Computed values

1. Pt (Fm-3m), S migration by the interstitial mechanism, at the highest saddle for diffusion in three dimensions, S next to 5 Pt: r²SCAN (remark: run without spin, though r2SCAN would give the crystal moments) vibrational energy ħω of S in the fixed host (lower of two modes across the path) 57 meV, vibrational energy ħω of S in the fixed host (higher of two modes across the path) 66 meV
2. N dangling bond (backed by two Si) with S in place of the N near the interface of Si3N4 on the polar faces of GaN, 2.5 Å into the amorphous Si3N4 from interface 2, the N face, (000-1), of GaN against Si3N4: TASK (remark: one site in one model; the glass itself may hold the carrier; the same calculation in HSE06 missed its lab check) transition level above valence band of GaN (+2/0) 0.87 eV
3. SiH2Cl2(a) → SiH2Cl(a) + Cl(a) on Si-terminated NiSi2(111) predosed to a coverage of 15.6 Ni atoms/nm², 1.15 nm² cell: rev-vdW-DF2 (remark: this method missed its lab check on clean surfaces' barriers) reverse activation barrier from the separately adsorbed products 0.36 eV, energy of the transition state relative to the gas-phase reactant -1.61 eV
4. adsorbate-free Co (0001) facet, intact adsorbed PH3, coverage 1.19 per nm²: r2SCAN on r2SCAN+rVV10 geometries (remark: at best metastable, as a reacted form is lower) work function with the adsorbate 4.36 eV
5. initially clean Al(100) after adsorption of 6.3 I atoms per nm², removal of one surface atom as AlI3(g), 1.27 nm² cell: rev-vdW-DF2//r2SCAN+rVV10 (remark: not checked against measurements; a rebuilt layer, which a real surface needn't reach; an upper bound) removal energy (at the easiest site found, with any ligands taken from the surface) 2.41 eV
6. tungsten (Im-3m), ordered alloy formed by replacing 1 out of every 16 W atoms with Cr, neutral W15Cr cell of symmetry Pm-3m, in tension along [100], other stresses relaxed: r²SCAN (remark: run without spin, though a magnetic state lies lower at the highest stress) strain energy (at 1% tensile strain) 2.0 meV/atom, strain energy (at 2.5% tensile strain) 12.4 meV/atom, strain energy (at 5% tensile strain) 46.9 meV/atom, strain energy (at 7.5% tensile strain) 99.3 meV/atom, strain energy (at 10% tensile strain) 163.9 meV/atom, strain energy (at 12.5% tensile strain) 233.8 meV/atom
7. otherwise clean InP(110), reaction C2H5* + H* → C2H6(g) (recombinative desorption) at two bonded surface atoms (In-C2H5 and P-H), 1.47 nm² cell: transition-state theory on ωB97M-V//r2SCAN+rVV10 (remark: r2SCAN+rVV10 missed its lab check on barriers; a higher saddle may lie on the way) log10 of the rate constant of crossing the barrier in s⁻¹ (400 °C) -1.2, log10 of the rate constant of crossing the barrier in s⁻¹ (550 °C) 1.4, log10 of the rate constant of crossing the barrier in s⁻¹ (700 °C) 3.2
8. amorphous oxide with a metal composition of In:Ga:Zn = 5:1:6, O atom (bonded to 2 In and 2 Ga; 3.62 Å from the defect) at an O vacancy holding one H (charge +1; as H on metal; the missing O was bonded to 3 In; nearest metals In at 2.1 Å, In at 2.3 Å, In at 2.5 Å, Zn at 3.4 Å and In at 3.5 Å): r²SCAN (remark: such values missed their lab check; a learned potential made the glass) quadrupole coupling C_Q of ¹⁷O 3.00 MHz, field-gradient asymmetry η 0.10